Calculated properties

Al4RuSc2Ge2 (space group I4/mmm, #139); r2SCAN; ε_2 at 3 eV excluding the intraband (Drude) term: 14; ε_2 at 5 eV excluding the intraband (Drude) term: 11
Ag2CeLaO2Te2 (space group P4mm, #99); r2SCAN; mean atomic volume: 22 Å³ per atom
Cr8W (space group I4/mmm, #139); r2SCAN; tungsten 5d density of states at the Fermi energy per eV per tungsten atom: 0.14; chromium 3d density of states at the Fermi energy per eV per chromium atom: 0.10
Pt4PdLa2Sb3 (space group P-4m2, #115); r2SCAN; λ at the reflectance dip: 420 nm; reflectivity at the dip: 39 %
Fe2Co5Pt5 (space group C2/m); r2SCAN with spin–orbit coupling; magneto-crystalline anisotropy energy density K_MCA: 3.59 MJ/m³; MAE: 0.51 meV per magnetic atom; magnetocrystalline anisotropy field μ₀H_A: 6.7 T; dimensionless magnetic hardness (κ): 1.58; upper bound on (BH)_max: 361 kJ/m³; magnetic polarization J (spin only): 1.35 T
SrFrSb (space group P4/nmm, #129); r2SCAN+rVV10; n-type DOS effective mass: 0.20 m_0; conduction-band effective DOS at 300 K: 2.3e+18 per cm³; gap to the next-higher conduction band: 0.38 eV; hole effective mass m_p*: 1.2 m_0; density-of-states mass m_d* for holes: 3.0 m_0; VB effective density of states at 300 K: 1.3e+20 per cm³
La2Nb2Ge2N (space group I4/mmm); r2SCAN; electron occupation of the 5d subshell per lanthanum atom: 2.1; E_F-referenced center of mass of the occupied La 5d partial DOS: -1.99 eV; electron occupation of the 4f subshell per lanthanum atom: 0.2; E_F-referenced center of mass of the occupied La 4f partial DOS: -1.52 eV; electron occupation of the 4d subshell per niobium atom: 3.8; E_F-referenced center of mass of the occupied Nb 4d partial DOS: -2.61 eV
MoNd2N4 (space group Fddd, #70); HSE06 (remark: 4f levels left out); computed band gap: 2.0 eV
Au2PdSn (space group I-4m2); r2SCAN; ⟨V_Bader⟩(Au): 19.1 Å3; ⟨V_Bader⟩(Pd): 16.6 Å3; ⟨V_Bader⟩(Sn): 16.5 Å3
C6H6Cl2FeN2S2 (space group C2/c, #15); r2SCAN+rVV10 shifted to the HSE06 gap; direct optical absorption onset E_onset at 1 μm⁻¹: 3.13 eV; computed onset–gap separation (E_onset − E_gap): 0.12 eV; direct optical absorption onset E_onset at 10 μm⁻¹: 3.59 eV; direct contribution to the absorption coefficient at 589 nm: 0.00 per μm; η_max of an ideal 0.5 μm thick solar cell (direct transitions only): 2.2 %
niobium disulphide (space group P-6m2, #187); r2SCAN+rVV10; computed band gap: 0.1 eV [experiment: NbS2 (2H, P63/mmc): band gap = 0 eV (a metal, no gap)]
(VO)2F4·3H2O (space group C2/c, #15); r2SCAN+U+rVV10; magnetization M: 0.0 μB/atom